DFT results

V$_{2}$AlC MAX phase | RPBE | lattice constant a 2.924 Å | lattice constant c 13.225 Å; vs experiment: a = 2.91, c = 13.19 Å (MAX phase)
BaAl$_{4}$Se$_{7}$ (No. 7) | optB88-vdW | lattice constant a 7.700 Å | lattice constant b 6.571 Å | lattice constant c 14.788 Å | cell angle β 121.21 degrees